Simulation summary

Calculations on cubic RbNiF3 [Pm-3m] with r2SCAN yield a maximum spin magnetic moment on a single atom of 1.726 μ_B.

With r2SCAN, we obtain for Cs6Cd6SCl11Br6 [C2/m, no. 12] a maximum spin magnetic moment on a single atom of 0.703 μ_B.

Calculations on CsVP2S7 [C2, no. 5] with optB88-vdW yield a maximum spin magnetic moment on a single atom of 1.811 μ_B.

With HISS, we obtain for NpI3 [P6_3/m, no. 176] (remark: not the ground state) a maximum spin magnetic moment on a single atom of 3.898 μ_B.